reaction Al(dmap)(CH3)2* → Al(dmap)(CH3)* + CH3* on Al-terminated θ-CuAl2(001) precovered with 3.3 dmap per nm², 1.83 nm² cell, dmap: 1-dimethylamino-2-propoxide by rev-vdW-DF2 (remark: this method puts whole depositions too far uphill) → reaction energy (each species adsorbed separately) 1.33 eV
loss of one H atom from adsorbed CH3C(CH)O to the Pt(111) surface, leaving CH3C(C)O* and H* by r²SCAN+rVV10//rev-vdW-DF2 (remark: not checked against measurements) → reaction energy (each species adsorbed separately) -0.18 eV
reaction Rh(acac)(CO)2* + O* → Rh(CH3C(O)CHC(CH2)O)(CO)2* + OH* on Rh(100), acac: acetylacetonate by RPBE//rev-vdW-DF2 (remark: this method puts whole depositions too far uphill) → reaction energy (each species adsorbed separately) -0.13 eV
reaction Ir(acac)(CO)2* + H* → Ir(CO)2* + Hacac* on Ir(100), Hacac: acetylacetone (enol), acac: acetylacetonate by r²SCAN+rVV10//rev-vdW-DF2 (remark: this method puts whole depositions too far uphill) → reaction energy (each species adsorbed separately) -0.44 eV
adsorbate-free α-Al2O3(0001), etch step HBr(g) → Br (on 1 Al) + H (on 1 O), with the surface's O-Al and O-Al formed (HBr splitting its H-Br bond, starting over Al and O), surface unit cell of 1.37 nm² by RPBE//r²SCAN+rVV10 (remark: not checked against measurements) → reaction energy (from the separated reactants to the product) -1.62 eV, energy of the same dissociation (from the separated reactants to its lowest product found, which may be bonded otherwise than in the equation) -1.79 eV
CHNH2* → NH2* + CH* on the Sc/Si-terminated ScSi(010) surface (lattice parameters c < a < b) by r²SCAN+rVV10//rev-vdW-DF2 (remark: not checked against measurements) → reaction energy (each species adsorbed separately) -1.61 eV
the reaction CHCCHCC* → CHCCCC* + H* on Al/Ru-terminated RuAl(110) by r²SCAN+rVV10//rev-vdW-DF2 (remark: not checked against measurements; the slab's lower magnetic state isn't used) → reaction energy (each species adsorbed separately) 0.62 eV
dimer-reconstructed Si(100)-(2×1) surface with each dimer atom capped by one F, etch step (*Ge)(*Si)(*SiF)SiF + F(g) → (*Si)(*SiF)SiF2 + *Ge• (F• breaking the Si-Ge back bond, from the Si side; Ge in place of one of the site's Si neighbours), surface unit cell of 1.18 nm² by RPBE//r²SCAN+rVV10 (remark: not checked against measurements; its electronic state is in doubt) → reaction energy (from the separated reactants to the product) -3.50 eV
CH3C(CH)OH(ads) → CH3C(CH)O(ads) + H(ads) on Al/Cu-terminated η2-CuAl(001) in the b < c < a axis setting by r²SCAN+rVV10//rev-vdW-DF2 (remark: not checked against measurements) → reaction energy (each species adsorbed separately) -0.87 eV
otherwise clean Si(001)-2×1 with one C atom at the nearest like top-layer site not bonded to the site, reaction SiH2Cl* → SiH2* + Cl* (decomposition of an adsorbed fragment; the group's Cl moves to a surface Si atom that is three or more bonds from its site, and its Si atom bonds to a surface Si atom that is two bonds from its site) at the two atoms of one dimer (Si-SiH2Cl and Si-Cl), surface cell area 2.36 nm² by rev-vdW-DF2//r²SCAN+rVV10 (remark: not checked against measurements; a state with two lone dangling bonds may have a lower, spin-polarized form; the reference surface relaxed to a lower form) → reaction energy -0.23 eV
H-covered AlN(0001)-2×2 with N adatoms, reaction B(C2H5)3(g) + H* → B(C2H5)2* + C2H6(g) (exchange with a surface group; the molecule's C atom bonds to the surface group's H atom, and the rest of the molecule stays on the surface) at a surface N adatom, 1.00 nm² surface cell by rev-vdW-DF2//r²SCAN+rVV10 (remark: not checked against measurements) → reaction energy (from the separated reactants to the separated products) -1.24 eV, reaction energy (from the separated reactants to the adsorbed products, before desorption) -1.54 eV, desorption energy of the gaseous product 0.30 eV
the reaction CCHCHCCHC* → CHCCHCHC* + C* on Mo/Si-terminated tetragonal MoSi2(110) by rev-vdW-DF2 (remark: not checked against measurements) → reaction energy (each species adsorbed separately) 0.15 eV